B2GP-PLYP-D3(BJ)//ωB97X-D3(BJ) predicts that gaseous VCpF⁻ (quintet, anion of: (cyclopentadienyl)fluorovanadium) (remark: the triplet is spin-contaminated, so the true gap may differ much; a ground state's spin is unsure; the ion is at best metastable) has an electronic energy of the triplet relative to the quintet of 0.03 eV. PBE0-D3(BJ)//ωB97X-D3(BJ) predicts that gaseous CoFCl(tmeda)⁺ (quintet, cation of: chlorofluoro(tetramethylethylenediamine)cobalt) has an electronic energy of the triplet relative to the quintet of 0.52 eV.